DFT results

crystal & system & method & remark & E$_{t}$ − E$_{v}$ (-3/-4), 4H-SiC [eV] & -3/-4 transition level below the CBM of 4H-SiC [eV] & trap energy E$_{T}$ − E$_{V}$ for the -3/-4 transition, with respect to the a-SiO$_{2}$ valence band [eV] & thermodynamic transition level (-3/-4), energy below the conduction band minimum of amorphous SiO$_{2}$ [eV] \\
\hline
Si vacancy near the SiO$_{2}$/4H-SiC(11$\bar{2}$0) interface & 4H-SiC side of interface 1, depth 3.8 Å, site with 4 C neighbors & HSE06 hybrid DFT & one site in one model; one charge is only metastable; this method missed its lab check & 3.41 & -0.28 & 5.80 & 1.67 \\